a polar o-phase (Pca21) Hf<sub>0.5</sub>Zr<sub>0.5</sub>O<sub>2</sub> (001) film with 6 layers of metal ions and vacuum on both sides (P<sub>s</sub> along c, interleaved Hf and Zr atomic layers, H⁺(ads) on the negative surface and NH<sub>2</sub>⁻(ads) on the positive, 1 each per 26 Å² cell) was studied in r2SCAN on r2SCAN+rVV10 geometries (remark: not checked against measurements; sensitive to the arrangement of H), where its ΔE<sub>vac</sub> (P+ surface minus P− surface) equals -1.24 eV. Within PBEsol on r2SCAN+rVV10 geometries, a free-standing (001) film of 6 cation layers cut from polar orthorhombic (Pca21) HfO2 (polar axis c, with 3 H2O taken up on each face and 1 × (H⁺ taken off on the positive face and H⁺ added on the negative face) per 26 Å² cell) (remark: not checked against measurements; some molecules are loosely bound and turn easily; sensitive to the arrangement of H) is found to have a ΔE<sub>vac</sub> (P+ surface minus P− surface) of 1.07 eV. Within LDA on r2SCAN+rVV10 geometries, a polar o-phase (Pca21) ZrO<sub>2</sub> (001) film with 6 layers of metal ions and vacuum on both sides (polar c axis, 2 HF adsorbed on each surface per 27 Å² cell, surfaces labeled by the as-cut polarization) (remark: not checked against measurements; the film left that phase as it relaxed, and what it became depends on the search; sensitive to the arrangement of H) is found to have a ΔE<sub>vac</sub> (P+ surface minus P− surface) of -0.01 eV.